Computed values

Co$_3$Fe$_2$NiP$_4$ (Pmm2)
functional: DFT-LDA
near-Fermi-level density of states (DOS, window half-width ≈ 0.4 eV): 0.707 states/eV per atom
electron spin polarization in an energy window around E$_F$: -37.50 %
largest atomic spin magnetic moment: 1.019 μ_B

TaNbO$_5$ (P2$_1$/m), (010) slab, 9.6 Å thick
functional: GGA-PBE
mean NN distance: 1.883 Å
slab thickness d between the centres of the outermost atoms: 8.677 Å
minimum atomic pair distance r$_{min}$: 1.783 Å

eta-AuSn$_4$ (Ccce), (001) slab, 13.0 Å thick
functional: GGA-PBE
work function Φ: 4.22 eV

AlB2-type CrB2 (P6/mmm)
functional: GGA-PBEsol
lattice parameter a: 2.987 Å
lattice parameter c: 2.884 Å
experiment: a = 2.969, c = 3.066 Å (θ, AlB2 type)

PdSe$_2$ (Pa$\bar{3}$), (010) slab, 12.5 Å thick
functional: optB86b-vdW
remark: doubtful: it includes the strain energy of another functional's geometry
surface energy γ: 0.55 J m⁻²

Ba$_4$ICl$_7$ (Pm), neutral hydrogen in an interstitial position, calculated in a cell of 24 atoms
functional: r²SCAN+D4
net spin magnetisation per cell: 1 μ_B

MnP-type WP
functional: GGA-PBEsol
near-Fermi-level density of states (DOS, window half-width ≈ 0.2 eV): 0.395 states/eV per atom

α-As2Te3 (C2/m)
functional: GGA-PBEsol
computed energy gap: 0.43 eV
experiment: band gap = 1.0 eV (monoclinic, 0 K)

InGaSb$_2$ (P3m1), (11$\bar{2}$0) slab, 8.9 Å thick
functional: PBE+D3
remark: doubtful: it includes the strain energy of another functional's geometry
surface energy γ: 0.46 J m⁻²

L12 TiNi$_3$, (111) slab, 6.2 Å thick
functional: MEAM (force field)
surface energy γ: 2.10 J m⁻²

In2Ga2P3As (R3m), neutral In-on-Ga antisite (next to 1 As and 3 P), 32-atom cell, from the pure elements
functional: r²SCAN+D4
remark: doubtful: it includes the strain energy of another functional's geometry
E$_{form}$: 0.07 eV

chalcopyrite CdGeAs$_2$, substitutional tin impurity at the germanium site, sublattice concentration 1/8
functional: r²SCAN+rVV10
computed electronic gap between occupied and empty levels: 0.051 eV

InGaAl3P2As3 (Cm)
functional: GGA-PBE
average nearest-neighbor distance around Ga (CN = 4): 2.466 Å
average nearest-neighbor distance around In (CN = 4): 2.589 Å

MgIn$_2$Sb (Cm), (010) slab, 10.3 Å thick
functional: PBE+D3(BJ)
remark: doubtful: it includes the strain energy of another functional's geometry
surface energy γ: 0.63 J m⁻²

Ga$_4$P$_3$As (R3m)
functional: GGA-PBEsol
lattice parameter a: 3.885 Å
lattice parameter c: 38.04 Å

LiNbS$_3$ (R3c), (11$\bar{2}$0) slab, 12.6 Å thick
functional: GGA-PBE
mean NN distance: 2.336 Å
slab thickness d between the centres of the outermost atoms: 11.83 Å
minimum atomic pair distance r$_{min}$: 2.201 Å

CSi$_5$ (P$\bar{6}$m2), substitutional arsenic impurity at the silicon site (site 5 of 5), sublattice concentration 1/30
functional: GGA-PBEsol
substitutional energy: 0.26 eV

ZrPtSe$_2$Te$_2$ (Pm)
functional: GGA-PBE
near-Fermi-level density of states (DOS, window half-width ≈ 0.2 eV): 0.153 states/eV per atom

delafossite LaCuO$_2$ (R$\bar{3}$m), neutral lanthanum-on-copper antisite defect, calculated in a cell of 32 atoms
functional: PBE+D3(BJ)
remark: doubtful
net spin magnetisation per cell: 0.000 μ_B

BaCaF$_4$ (R$\bar{3}$m), (11$\bar{2}$0) slab, 6.3 Å thick
functional: CHGNet 0.3.0 (machine-learned potential)
surface energy γ: 0.40 J m⁻²

Cd$_2$Zn$_3$S$_3$Se$_2$ (R3m)
functional: GGA-PBEsol
bulk modulus K: 65 GPa

In$_2$Ga$_2$PAs$_3$ (Pmm2)
functional: GGA-PBE
lattice parameter a: 4.162 Å
lattice parameter b: 4.182 Å
lattice parameter c: 11.87 Å

ZrMoTeO8 (P3m1)
functional: GGA-PBE
computed minimum direct energy gap: 3.342 eV

CoIr2Si6 (P-3m1)
functional: GGA-PBE
near-Fermi-level density of states (DOS, window half-width ≈ 0.4 eV): 0.355 states/eV per atom